ScInAl2N4 (space group C2/m) | HISS (remark: doubtful) | directional harmonic mean hole mass ⟨1/m_h*⟩⁻¹: 0.695 m₀